DFT results

The (110) surface of HfTiNbSi6 (Imm2) (4.6 Å film) was studied in PBEsol (remark: doubtful), where its density of states within about 0.2 eV of the Fermi level equals 0.537 states/eV per atom.

Within HSE06, the (11-20) surface of La2GaTe (R-3m) (6.5 Å film) (remark: doubtful: it includes the strain energy of another functional's geometry) is found to have a surface energy of 0.85 J/m2.